Computed values

Q: What does HSE06 give for Ca7Bi2SiO6 in Cmcm, #63?
A: The computed energy band gap is 1.94 eV.